gallium arsenide, Se(As)-N(As) pair, charge 0, spin 1/2, about Cs symmetry, nucleus: Ga with 1 N at 2.04 Å, 2 As at 2.50 Å and 1 Se at 2.70 Å, with the most spin / PBEsol on HSE06 geometries (remark: this charge is never the stable one; the cell is far too small for this state; the isotropic part lacks core polarization) / isotropic ⁶⁹Ga hyperfine coupling a: 812 MHz / axial ⁶⁹Ga hyperfine coupling b (A∥ = a + 2b): 0.15 MHz
gallium nitride, H(i)-Li(Ga) pair, charge +1, spin 1, about Cs symmetry, nucleus: Ga with 4 N at 1.91 to 1.99 Å and 1 Li at 2.59 Å, 1.99 Å from the atom with the most spin, mean of 2 alike / HSE06 hybrid DFT (remark: the isotropic part lacks core polarization) / isotropic ⁶⁹Ga hyperfine coupling a: -50.4 MHz / axial ⁶⁹Ga hyperfine coupling b (A∥ = a + 2b): 1.68 MHz
monoclinic gallium oxide, S(O)-In(Ga) pair, charge +1, spin 1/2, on the O site with 3 Ga at a mean 1.91 Å and the Ga site with 6 O at a mean 2.00 Å, about C1 symmetry, nucleus: Ga with 6 O at 1.92 to 2.06 Å, 3.17 Å from the atom with the most spin / HSE06 hybrid DFT (remark: this charge is never the stable one; the isotropic part lacks core polarization) / isotropic ⁶⁹Ga hyperfine coupling a: -27.3 MHz / axial ⁶⁹Ga hyperfine coupling b (A∥ = a + 2b): -0.48 MHz
gallium phosphide, S(P)-O(P) pair, charge +1, spin 1/2, about Cs symmetry, nucleus: Ga with 2 P at 2.37 Å and 1 S at 2.46 Å, with the most spin / r2SCAN on HSE06 geometries (remark: this charge is never the stable one; the isotropic part lacks core polarization; in a test radical the isotropic part was over 25% off the all-electron value) / isotropic ⁶⁹Ga hyperfine coupling a: 2571 MHz / axial ⁶⁹Ga hyperfine coupling b (A∥ = a + 2b): 79.1 MHz
sapphire (alumina), V(Al)-Ga(Al) pair, charge -1, spin 1, about C1 symmetry, nucleus: Ga with 6 O at 1.81 to 2.19 Å, part of the defect, 6.56 Å from the atom with the most spin / DD-PBE0 on HSE06 geometries (remark: the isotropic part lacks core polarization) / isotropic ⁶⁹Ga hyperfine coupling a: -1.12 MHz / axial ⁶⁹Ga hyperfine coupling b (A∥ = a + 2b): 0.12 MHz